Calculated properties

| compound | space group | case | functional | remark | result | lab value |
|---|---|---|---|---|---|---|
| BaGa$_{2}$In$_{2}$O$_{7}$ | R32 | - | vdW-DF-cx | doubtful | hole mass (harmonic mean over directions) 6.401 m_e | - |
| In5AlP5Sb | Pmm2 | +2% uniaxial strain along [100] | r2SCAN | doubtful | hole mass (harmonic mean over directions) 0.189 m_e | - |
| Rb$_{3}$KCu$_{2}$P$_{2}$ | Pm | - | BEEF-vdW | doubtful | hole mass (harmonic mean over directions) 2.089 m_e | - |
| BaCa$_{2}$Sc$_{4}$O$_{9}$ | R$\bar{3}$m | - | mBEEF | - | hole mass (harmonic mean over directions) 1.455 m_e | - |
| PbTiO3 | Amm2 | - | PBEsol | - | hole mass (harmonic mean over directions) 0.455 m_e | - |
| ilmenite AgSbO3 | R-3 | - | r2SCAN | doubtful | hole mass (harmonic mean over directions) 1.944 m_e | - |
| AgBi2S3F | P21/m | - | PBEsol+D3 | doubtful | hole mass (harmonic mean over directions) 0.501 m_e | - |
| As$_{2}$Te$_{3}$ | Pnma | - | r²SCAN+rVV10 | - | hole mass (harmonic mean over directions) 0.202 m_e | As2Te3 (monoclinic, P21/c): hole mass = 0.5 m_e (density-of-states) |
| Sr3Ga2As4 | C2/c | +1.6% biaxial strain in the (100) plane, other dimensions held | PBEsol | - | hole mass (harmonic mean over directions) 0.189 m_e; energy relative to the unstrained cell 4.324 meV/atom; mean in-plane stress, positive in tension 1.710 GPa | - |
| CaVI$_{4}$ | P2/m | - | r²SCAN+D3(BJ) | - | hole mass (harmonic mean over directions) 2.621 m_e; shear modulus (Hill average) 9.67 GPa; Young's modulus (Hill average) 24.25 GPa; largest spin moment on one atom 2.673 μB; Poisson's ratio (Hill average) 0.253 | - |
| HgO | P3$_{2}$21 | +0.75% isotropic strain within the (10$\bar{1}$0) plane | rev-vdW-DF2 | doubtful | hole mass (harmonic mean over directions) 1.671 m_e | - |
| SrHfS$_{3}$ | R$\bar{3}$ | - | revTPSS | - | hole mass (harmonic mean over directions) 0.609 m_e | - |
| GeSi$_{5}$ | P2/c | +1% isotropic strain within the (001) plane | r2SCAN | - | hole mass (harmonic mean over directions) 0.204 m_e; energy relative to the unstrained cell 2.233 meV/atom; mean in-plane stress, positive in tension 1.720 GPa | - |
| HgBe$_{4}$Se$_{2}$Te$_{3}$ | R3m | - | r2SCAN | - | hole mass (harmonic mean over directions) 0.356 m_e | - |
| Mg6SSeTe4 | P3m1 | +3.38% shear strain between [0001] and [11-20] | mBJ | - | hole mass (harmonic mean over directions) 0.725 m_e | - |
| C$_{2}$H$_{6}$Hg | P2$_{1}$/c | - | HSE06+D3 | doubtful | hole mass (harmonic mean over directions) 2.301 m_e | - |
| ScGa$_{2}$AlN$_{4}$ | Pm | at p = 2 GPa | PBEsol | doubtful | hole mass (harmonic mean over directions) 0.641 m_e | - |
| Mg$_{4}$SSe$_{3}$ | Amm2 | - | mTASK | - | hole mass (harmonic mean over directions) 0.761 m_e | - |
| K$_{2}$PdS$_{2}$ | Cmc2$_{1}$ | - | r2SCAN | doubtful | hole mass (harmonic mean over directions) 1.577 m_e | - |
| Hg$_{2}$MgZn$_{3}$S$_{6}$ | Pm | - | PBEsol | - | hole mass (harmonic mean over directions) 0.336 m_e | - |
| Sr$_{2}$LaInTe$_{4}$ | P2/m | - | r2SCAN | doubtful: the gap is so narrow that the bands may be inverted | hole mass (harmonic mean over directions) 0.442 m_e | - |
| IrBiS | P213 | -3.6% uniaxial strain along [001] | HSE06 | doubtful | hole mass (harmonic mean over directions) 0.360 m_e | - |
| CaMgTi$_{4}$O$_{10}$ | Amm2 | +0.5% uniaxial strain parallel to [001] | r2SCAN | - | hole mass (harmonic mean over directions) 2.373 m_e; energy relative to the unstrained cell 0.114 meV/atom; uniaxial stress, positive in tension 0.519 GPa | - |
| CsRbCa$_{2}$Bi$_{2}$ | P4mm | - | r²SCAN+D3(BJ) | doubtful | hole mass (harmonic mean over directions) 2.339 m_e | - |
| B$_{4}$NP$_{2}$As | P3m1 | - | r2SCAN | doubtful: the gap is so narrow that the bands may be inverted | hole mass (harmonic mean over directions) 0.318 m_e | - |
| alpha-SnSe | Pnma | -0.75% uniaxial strain along [001] | rev-vdW-DF2 | - | hole mass (harmonic mean over directions) 0.261 m_e; energy relative to the unstrained cell 0.134 meV/atom; uniaxial stress, positive in tension -0.188 GPa | unstrained SnSe (orthorhombic, Pnma): hole mass = 0.15 m_e (density-of-states) |
| Pb6SiS8 | F-43m | - | PBEsol | - | hole mass (harmonic mean over directions) 1.081 m_e | - |
| Ag$_{2}$SiO$_{3}$ | P2$_{1}$2$_{1}$2$_{1}$ | +1.5% isotropic strain within the (001) plane | PBEsol | - | hole mass (harmonic mean over directions) 1.577 m_e; energy relative to the unstrained cell 1.106 meV/atom; mean in-plane stress, positive in tension 0.983 GPa | - |
| SnAsS3 | C2/m | - | rev-vdW-DF2 | - | hole mass (harmonic mean over directions) 0.640 m_e; median energy of the optical transitions 3.512 eV | - |
| beta-Lu$_{2}$Si$_{2}$O$_{7}$ | - | - | r2SCAN | - | hole mass (harmonic mean over directions) 2.748 m_e | - |
| LuI$_{3}$ | P6$_{3}$/m | shear strain of +5.4% between the [0001] and [11$\bar{2}$0] directions | rev-vdW-DF2 | - | hole mass (harmonic mean over directions) 0.462 m_e; energy relative to the unstrained cell 3.663 meV/atom; shear stress 0.519 GPa | - |
| Hg$_{2}$Be$_{3}$Se$_{3}$Te$_{2}$ | Cm | -2% uniaxial strain parallel to [010] | r2SCAN | - | hole mass (harmonic mean over directions) 0.372 m_e; energy relative to the unstrained cell 2.287 meV/atom; uniaxial stress, positive in tension -1.544 GPa | - |